Computed values

[PBE0-D3(BJ)] the gas-phase reaction TiH(OEt)3 → Ti(OEt)2 + EtOH (remark: not checked against measurements; the saddle lies below the separated products; the products need a change of spin): single-step barrier height in enthalpy at 298 K = 234.0 kJ/mol, entropy change from reactants to transition state at 298 K and 1 bar, one step = 7 J/(mol K)
[one-shot HSE06 on r2SCAN+rVV10 orbitals and geometries] unsupported 8-cation-layer Hf0.5Zr0.5O2 (112) slab cleaved from the tetragonal P42/nmc phase, indexed on a 3.6 × 3.6 × 5.2 Å cell, Hf and Zr in alternate planes, with 1 H2O taken up on each face per 37 Å² cell (remark: not checked against measurements; it may have no barrier to the lower form; sensitive to the arrangement of H; only metastable; the k-mesh can miss a band edge): electron affinity χ referenced to the bulk CBM on the side with the higher vacuum level = 2.67 eV, Eea relative to the bulk conduction-band edge (face with the lower vacuum energy) = 2.45 eV